[DFT-r2SCAN] amorphous In-Ga oxide (In:Ga = 1:5), O atom (neighbours Ga at 1.86 Å (which has 4 O), Ga at 1.88 Å (4 O), Ga at 1.96 Å (3 O); 2.9 Å from the defect) at an O vacancy (charge 0; the missing O was bonded to 3 Ga; nearest metals Ga at 1.4 Å, Ga at 1.5 Å, Ga at 2.3 Å, Ga at 2.7 Å and Ga at 3.4 Å) (remark: such values missed their lab check; a learned potential made the glass; includes a lasting rearrangement of the glass): quadrupole coupling C_Q of ¹⁷O = 6.51 MHz, field-gradient asymmetry η = 0.26
[DFT-r2SCAN] wurtzite AlN with 16.7% Zn and 8.33% V on the cation sublattice, unstressed, disorder represented by a single Al₃₆Zn₈V₄N₄₈ quasirandom cell (remark: the gap is narrow, which makes responses unsure): longitudinal sound speed along c at open circuit = 9.66 km/s